crystal	system	theory	remark	result
thermal ALD of NiSi on Ni/Si-terminated NiSi(111) from NiCp2, then SiH4	doses: 10 Pa for 2 s then 100 Pa for 10 s, with 5 s purges	a mean-field microkinetic model on r2SCAN+rVV10//rev-vdW-DF2 (worse than guessing on published processes)	this model missed its lab check; the model has no sink for the precursor's carbon, so any that stays limits growth; no growth of NiSi, with solid SiC favoured; that may be false, as this functional puts deposition too far uphill	net Ni growth per cycle (200 °C) 0.00 atoms/nm²; net Si growth per cycle (200 °C) 0.00 atoms/nm²; net Ni growth per cycle (300 °C) 0.00 atoms/nm²; net Si growth per cycle (300 °C) 0.00 atoms/nm²; net Ni growth per cycle (400 °C) 0.00 atoms/nm²; net Si growth per cycle (400 °C) 0.00 atoms/nm²
NiSi2 deposition on Si-terminated NiSi2(111) by thermal ALD with alternating exposures to first (η⁵-C5H5)Ni(η³-C3H5) and then SiH3N(CH3)2	doses: 10 Pa for 2 s then 100 Pa for 10 s, with 5 s purges	a mean-field microkinetic model on optB88-vdW//rev-vdW-DF2 (worse than guessing on published processes)	this model missed its lab check; growth from the precursor alone may be false; the model has no sink for the precursor's carbon, so any that stays limits growth; self-limited growth	net Ni growth per cycle (300 °C) 7.6 atoms/nm²; net Si growth per cycle (300 °C) 15 atoms/nm²; net Ni growth per cycle (400 °C) 7.6 atoms/nm²; net Si growth per cycle (400 °C) 15 atoms/nm²
thermal ALD of Ni2Si on Ni-terminated δ-Ni2Si(100) (axes b < a < c) from Ni(CH2CHCH2)Cp, then SiH2I2	doses: 10 Pa for 2 s then 100 Pa for 10 s, with 5 s purges	a mean-field microkinetic model on RPBE//rev-vdW-DF2 (worse than guessing on published processes)	this model missed its lab check; growth from the precursor alone may be false; the precursor already loosens a ligand as it lands; the model has no sink for the precursor's carbon, so any that stays limits growth; some by-products' volatility is assumed; saturation is unsure, as dense layers rebuild the surface; self-limited growth, off the film's composition	net Ni growth per cycle (100 °C) 2.0 atoms/nm²; net Si growth per cycle (100 °C) 4.0 atoms/nm²; net Ni growth per cycle (200 °C) 2.1 atoms/nm²; net Si growth per cycle (200 °C) 3.4 atoms/nm²